Simulation summary

- monoclinic Br4GeK2 (#12), -1% biaxial strain in the (001) plane: B3PW91 calculated band gap 3.59 eV
- Mg3CdSSeTe2 (Cm), at 2 GPa: DFT-PBEsol (remark: without LO-TO splitting) highest zone-center phonon frequency 334 cm-1
- tetragonal GaInNa2S4 (#121): hybrid DFT (HSE06) formation energy -1.01 eV/atom
- tetragonal BiSn2Sr (#123): WC density of states within about 0.2 eV of the Fermi level 0.581 states/eV per atom
- orthorhombic Nb2O6Sr (#55): PBE0-1/3 shear modulus (Hill average) 61.45 GPa, Young's modulus (Hill average) 159.2 GPa, highest zone-centre vibration of the computed cell 907.8 cm⁻¹, Poisson's ratio (Hill average) 0.295, longitudinal speed of sound in a polycrystal 6.395 km/s, transverse speed of sound in a polycrystal 3.448 km/s
- NaLi2AcP2 (P-3m1), -3% biaxial strain in the (0001) plane: DFT-PBEsol (remark: without LO-TO splitting) highest zone-center phonon frequency 418 cm-1
- SrYAu2Cu2 (P-3m1): DFT (r2SCAN) density of states within about 0.2 eV of the Fermi level 0.573 states/eV per atom, Drude plasma energy (mean over directions) 4.771 eV, Drude plasma energy (in the basal plane) 5.387 eV, Drude plasma energy (along c) 3.200 eV, resistivity times mean free path, ρλ (mean over directions) 12.14 10⁻¹⁶ Ω m², resistivity times mean free path, ρλ (in the basal plane) 10.27 10⁻¹⁶ Ω m²
- trigonal Bi2KLi5 (#156): SG4 (remark: without LO-TO splitting) highest zone-center phonon frequency 420 cm-1